First-principles data

[HSE06] Ca₄Ag₃Bi (No. 166): E_f = -0.46 eV/atom
[SevenNet-l3i5 (machine-learned potential)] Ga₂Al₂NP₃ (No. 160), neutral P vacancy defect (next to 3 Al and 1 Ga), 32-atom cell, from the pure elements: formation energy = 3.23 eV